Simulation summary

Task: estimate the transition-state theory on ωB97M-V//r2SCAN+rVV10 result for Mo(CO)6 adsorbed on Cl-terminated α-cristobalite SiO2(101) (4.9 Cl/nm²) (simulation cell cross-section 1.63 nm²) (remark: not checked against measurements).
Answer: lg(k_des/s⁻¹), molecular desorption, T = 150 °C 12.0 and lg(k_des/s⁻¹), molecular desorption, T = 250 °C 12.9